DFT results

Within r2SCAN+rVV10, P2_1/m Ta2Se3(10-1) on an I4/mmm In(001) substrate is found to have a work of separation per unit area of 0.531 J m-2, a shortest film–substrate distance of 3.12 Å and a work function of Ta2Se3 minus that of In of 0.624 eV. Pm-3m MgPd(110) on C2/m Sc2Si2O7(110) was studied in r2SCAN+rVV10 (remark: this method failed a lab check: work of separation), where its work of separation per unit area equals 0.833 J m-2. Within r2SCAN+rVV10, Pm-3m AuZn(111) on a R-3m TlSbTe2(0001) substrate (remark: this method failed a lab check: work of separation) is found to have a work of separation per unit area of 0.673 J m-2. Within r2SCAN+rVV10, P6_3/mmc SrCuAs(0001) on an I4/mmm Sr4As2O(101) substrate, lattice match 2 is found to have a work of separation per unit area of 1.21 J m-2, a shortest film–substrate distance of 2.86 Å and a potential step due to the interface dipole of 0.207 eV. Within r2SCAN+rVV10, the Rh(111)/AlF3(10−10) interface (remark: this method failed a lab check: a work of adhesion's change between two substrates) is found to have an interface separation energy of 0.260 J m-2, a min(W_sep, 2γ_metal) of 0.257 J m-2 and an equilibrium contact angle of 155 deg. Within r2SCAN+rVV10, Pnma Ca2Si(100) on a P6_3/mmc WSe2(0001) substrate is found to have a work of separation per unit area of 0.576 J m-2, a shortest film–substrate distance of 2.94 Å and a potential step due to the interface dipole of -1.49 eV. Within r2SCAN+rVV10, Fm-3m LiF(100) on a Fd-3m Si(110) substrate, lattice match 4 is found to have a work of separation per unit area of 0.225 J m-2, a shortest film–substrate distance of 1.72 Å and a potential step due to the interface dipole of -1.87 eV. Within r2SCAN+rVV10, I4/mmm Pt2Si(101) on a P6_3/mmc Hf(10-10) substrate is found to have a work of separation per unit area of 4.25 J m-2, a shortest film–substrate distance of 2.58 Å and a work function of Pt2Si minus that of Hf of 1.04 eV. P2/c InNbO4(110) on an Ia-3 Dy2O3(110) substrate was studied in r2SCAN+rVV10, where its work of separation per unit area equals 2.65 J m-2, its shortest film–substrate distance equals 1.98 Å and its potential step due to the interface dipole equals 1.76 eV. Within r2SCAN+rVV10, P4_2/mnm RuO2(110) on a P6_3mc CdS(11-20) substrate (remark: this method failed a lab check: work of separation) is found to have a work of separation per unit area of 0.734 J m-2. Pm-3m PrHg(111) on a P6_3/mmc Ru(10-11) substrate, lattice match 2 was studied in r2SCAN+rVV10, where its work of separation per unit area equals 3.26 J m-2, its shortest film–substrate distance equals 2.55 Å and its work function of PrHg minus that of Ru equals -2.38 eV. Pm-3m HoTl(110) on a Pnma La2TiO5(010) substrate was studied in r2SCAN+rVV10 (remark: this method failed a lab check: work of separation), where its work of separation per unit area equals 1.72 J m-2.